When monoclinic AlGaInN<sub>2</sub>P (C2) is calculated with hybrid DFT (HSE06) (remark: doubtful: it includes the strain energy of another functional's geometry), the energy of mixing from Ga2AlN2P and In2AlN2P in the Imm2 structure is 4.446 meV/atom.